orthorhombic TeSeO4(11-1) slab (space group Ima2, orthorhombic)
functional: DFT-r2SCAN
remark: may be polar
E_surf: 0.7 J/m2

cubic HfRuSb(111) slab (space group F-43m, cubic)
functional: DFT-r2SCAN
E_surf: 1.5 J/m2

LiAl5 (space group P6/mmm), (11-21) surface
functional: r²SCAN+rVV10
E_surf: 0.8 J/m2

Rh7In3 (space group P21/m), (100) surface
functional: DFT-r2SCAN
E_surf: 1.5 J/m2

orthorhombic Zr2Tc(010) slab (space group Cmcm, orthorhombic)
functional: DFT-r2SCAN
E_surf: 2.1 J/m2

NaCl-type baria(100) slab
functional: DFT-PBEsol
E_surf: 0.3 J/m2

orthorhombic Na2AuAs(310) slab (space group Cmcm, orthorhombic)
functional: r²SCAN+rVV10
E_surf: 0.7 J/m2

tetragonal Zr4TiSiSb2(100) slab (space group I4/mcm, tetragonal)
functional: DFT-r2SCAN
E_surf: 1.5 J/m2

monoclinic iron monogermanide(311) slab
functional: DFT-r2SCAN
E_surf: 1.3 J/m2

rhombohedral Bi3S4(0001) slab (space group R-3m, rhombohedral)
functional: r²SCAN+rVV10
E_surf: 0.1 J/m2

rhombohedral TlScTe2(10-14) slab (space group R-3m, rhombohedral)
functional: DFT-r2SCAN
E_surf: 0.3 J/m2

tetragonal Ag2BeGeS4(110) slab (space group I-42m, tetragonal)
functional: DFT-r2SCAN
E_surf: 0.4 J/m2